Simulation summary

compound & system & theory & remark & lower-bound estimate of the decadic logarithm of the uptake-rate ratio of TiN(100) to SiO2 at 150 °C & lower-bound estimate of the decadic logarithm of the uptake-rate ratio of TiN(100) to SiO2 at 250 °C & lower-bound estimate of the decadic logarithm of the uptake-rate ratio of TiN(100) to SiO2 at 350 °C & upper limit of the common logarithm of the ratio of the uptake rate on the (100) surface of TiN to that on SiO2 at 150 °C & upper limit of the common logarithm of the ratio of the uptake rate on the (100) surface of TiN to that on SiO2 at 250 °C & upper limit of the common logarithm of the ratio of the uptake rate on the (100) surface of TiN to that on SiO2 at 350 °C \\
\hline
bare (100) face of TiN vs. amorphous SiO2 with 4.1 OH per nm² & initial uptake of tricarbonyl(trimethylenemethane)ruthenium after the inhibitor ethanol (100 Pa; a layer with a one-molecule gap in each cell wherever it stays), precursor pressure at the surface 10 Pa & transition-state theory on optB88-vdW//r2SCAN+rVV10 (no better than guessing on published processes) & r2SCAN+rVV10 missed its lab check on sticking probabilities; first steps on ideal surfaces, not a film's selectivity; one patch of a glass that a learned potential made; the limits are for a further step that takes 1 s or no time; the reference surface relaxed to a lower form; the slab has a lower form; this approach missed its lab check on selectivity; uptake on TiN(100) may be too low & -23.4 & -21.4 & -19.9 & -14.5 & -9.8 & -6.3 \\